First-principles data

- TiSi2 (Cmcm), H_i, H at its preferred site, with 2 Si and 2 Ti in its coordination shell: DFT (r2SCAN) shortest H-Si distance 1.74 Å, shortest H-Ti distance 1.90 Å, distance of H from the nearest ideal Si site 1.60 Å